Computed values

Task: estimate the ωB97M-V//ωB97X-D3(BJ) result for the unimolecular decomposition of ReO2Cl3(g) to ReO2Cl2(g) and Cl(g) (remark: not checked against measurements).
Answer: BDE at 0 K 1.79 eV

Task: estimate the r2SCAN+rVV10 result for a surface Ru atom (bonded to 9 Ru, and to 2 C and W of the adsorbate; 0.1 Å above the adsorbate-free surface's top heavy atom) beside intact adsorbed W(CO)6 on bare Ru(0001) slab (adsorbed at an areal density of 0.99/nm²) (remark: at best metastable, as a reacted form is lower).
Answer: shortest Ru–Ru bond length 2.64 Å, longest Ru–Ru bond 2.78 Å, closest Ru–C contact distance to the adsorbate 2.10 Å, length of the longest ruthenium–carbon bond to the adsorbed species 2.36 Å and Ru(surface)-W(adsorbate) bond distance 2.75 Å

Task: estimate the RPBE result for the Σ19 CSL symmetric tilt boundary on (331) with misorientation axis [1-10] in body-centred cubic W (remark: not checked against measurements).
Answer: W_sep 4.22 J/m2

Q: What does RPBE on rescaled r2SCAN geometries give for an added oxygen atom in amorphous Ti37Al27C36 (zero-point energy omitted, average of the model structures) (remark: not checked against measurements; the glass itself settled at a site, which makes this unsure; a site's energy may be too low, if the glass itself settled; a most stable site has a host atom moved to another place, and a lower one may have been missed; a learned potential made the glass)?
A: The energy change per atom on dissolving from triplet O2 gas into the most stable site is -4.01 eV.

Q: What does r2SCAN (VASP) give for Ge_Sb at the (111) intrinsic stacking fault in cubic AlSb in F-43m (charge state -1) (remark: not checked against measurements; uncertain by about 0.005 eV from the potential step across the fault)?
A: The dopant segregation energy at the site closest to the fault plane, taken from the side of the polar fault with the lower dopant energy, negative values meaning segregation is favored is 0.037 eV and the minimum segregation energy over sites near the planar fault, for the side of the polar fault on which the defect has the lower energy, negative if bound to the fault is 0.013 eV.

Task: estimate the r2SCAN on HSE06 geometries result for a vacancy–N defect pair (V_{Zn}–N_{O}) in ZnO (charge +1, spin 1, about C1 symmetry, nucleus: O with 1 N at 1.24 Å, part of the defect, 1.24 Å from the atom with the most spin) (remark: in a test radical the isotropic part was over 25% off the all-electron value).
Answer: ¹⁷O isotropic hyperfine coupling constant -53.5 MHz and b(¹⁷O) in A∥ = a + 2b 38.6 MHz

Q: What does r2SCAN+rVV10 give for an a-HfO2 surface after ligand exchange of 5.0 OH/nm² by Br, starting from 6.7 OH/nm² (A = 1.20 nm² per surface cell) (remark: a rebuilt layer, which a real surface needn't reach; from a provisional projection; one patch of a glass that a learned potential made)?
A: The mean ICOHP for Br-Hf pairs where the added Br binds to 2 Hf is -2.78 eV and the ICOBI bond index of the Br–Hf bonds, averaged over added Br with Hf coordination number 2 is 0.48.

Task: estimate the HSE06 on r2SCAN geometries result for an O atom (bonded to 1 In, 1 Ga and 1 Zn at 1.86 to 2.22 Å) in amorphous phase of InGaZnO4 (270 K/ps quench) (defect-free, melt-quenched sample 7) (remark: such values missed their lab check; a learned potential made the glass).
Answer: C_Q(¹⁷O) 4.11 MHz

Task: estimate the rev-vdW-DF2 result for the dissociation of adsorbed CHNH into adsorbed CH and NH on the Al-terminated Al3Ta(110) surface (remark: not checked against measurements).
Answer: ΔE of reaction with adsorbates at infinite separation -0.93 eV

Q: What does ωB97M-V/C-PCM//B3LYP-D4 give for the wet-chemical oxidation by aqueous H2O2 of the Si-Si bond of SiH(OH)-Si on a Si(100)-like edge of a 10-atom Si cage cluster passivated with H (reactants plus 3 explicit H2O, etchant conc. 1 M, multistep oxidative route) (remark: this method missed its lab check; in ωB97M-V/SMD it lies below a neighboring minimum, so is no barrier from that side)?
A: The free energy of TS1 (Si–O formation with H transfer) relative to the isolated reactants at 25 °C is 72.0 kJ/mol.

Task: estimate the rev-vdW-DF2//r2SCAN+rVV10 result for the reaction La* + NH3(g) → La(NH3)* at a top La atom (originally bonded to 9 F) on LaF3(0001) slab (A = 1.33 nm² per surface cell) (remark: not checked against measurements).
Answer: reaction energy of the ligand's uptake -0.84 eV

Q: What does optB88-vdW//r2SCAN+rVV10 give for the reaction Mo(C6H6)2 → C12H11Mo* + H* (by C-H scission) on bare Co(0001) (0.84 nm² cell) (remark: not checked against measurements; a structure isn't fully relaxed)?
A: The reaction energy with the products still adsorbed and the surface annealed, referenced to the separated reactants is -1.62 eV.